DFT results

r²SCAN (VASP) gives As_Si at the ESF on the (111) plane in silicon [Fd-3m] (defect charge +1, its bulk site taken as zero) (remark: not checked against measurements) a site energy (1.2 Å from the fault's middle, in cubic stacking) of 0.018 eV, a site energy (2.0 Å from the fault's middle, in hexagonal stacking) of -0.021 eV, a site energy (4.3 Å from the fault's middle, in hexagonal stacking) of -0.017 eV, a site energy (5.1 Å from the fault's middle, in cubic stacking) of 0.010 eV and a site energy (13.8 Å from the fault's middle, in cubic stacking) of 0.001 eV.

PBEsol on rescaled r²SCAN geometries (VASP) gives substitutional Nb on the Al site at the (111) intrinsic stacking fault in aluminum [Fm-3m] (relative to the bulk site) (remark: not checked against measurements; the reference site may not be converged) a site energy (1.2 Å from the fault's middle, in hexagonal stacking) of -0.064 eV and a site energy (3.5 Å from the fault's middle, in cubic stacking) of 0.029 eV.

HSE06 on r²SCAN geometries (VASP) gives Tl substituting for Ga at the (110) antiphase boundary in gallium arsenide [F-43m] (boundary with a lateral offset from the ideal structure, 0 charge state, energy at its bulk site set to zero) (remark: not checked against measurements; the reference site may not be converged) a site energy (0.9 Å from the fault's middle, beside 1 Ga and 3 As) of -0.177 eV and a site energy (3.0 Å from the fault's middle, beside 4 As) of -0.076 eV.

HSE06 on r²SCAN geometries (VASP) predicts that Ti substituting for Ga at the (110) antiphase boundary in gallium antimonide [F-43m] (defect charge +1, its bulk site taken as zero) (remark: not checked against measurements) has a site energy (1.0 Å from the fault's middle, beside 1 Ga and 3 Sb) of 0.325 eV and a site energy (3.3 Å from the fault's middle, beside 4 Sb) of -0.015 eV.

PBEsol on rescaled r²SCAN geometries (VASP) gives Ge substituting for P at the (110) antiphase boundary in gallium phosphide [F-43m] (boundary with a lateral offset from the ideal structure, -1 charge state, energy at its bulk site set to zero) (remark: not checked against measurements; the reference site may not be converged) a site energy (1.0 Å from the fault's middle, beside 1 P and 3 Ga) of -0.346 eV and a site energy (2.9 Å from the fault's middle, beside 4 Ga) of 0.082 eV.

r²SCAN (VASP) predicts that interstitial K at the extrinsic stacking fault on (111) in Ge [Fd-3m] (charge +1, relative to its lowest site in the bulk) (remark: not checked against measurements) has a site energy (0.4 Å from the fault's middle, beside 10 Ge) of -0.025 eV, a site energy (3.3 Å from the fault's middle, beside 6 Ge) of -1.287 eV and a site energy (6.2 Å from the fault's middle, beside 10 Ge) of -0.024 eV.

HSE06 on r²SCAN geometries (VASP) gives substitutional Ge on the In site at the (111) intrinsic stacking fault in indium phosphide [F-43m] (charge q = +1, vs. the same site in the bulk on the polar fault's lower-energy side) (remark: not checked against measurements; uncertain by about 0.005 eV from the potential step across the fault) a site energy (0.4 Å from the fault's middle towards the cation face, in hexagonal stacking) of 0.029 eV, a site energy (3.0 Å from the fault's middle towards the anion face, in hexagonal stacking) of 0.054 eV and a site energy (3.9 Å from the fault's middle towards the cation face, in cubic stacking) of -0.004 eV.

RPBE on rescaled r²SCAN geometries (VASP) gives interstitial N at the intrinsic stacking fault on (111) in Ag [Fm-3m] (relative to its lowest site in the bulk) (remark: not checked against measurements) a site energy (0.0 Å from the fault's middle, beside 6 Ag) of -0.152 eV.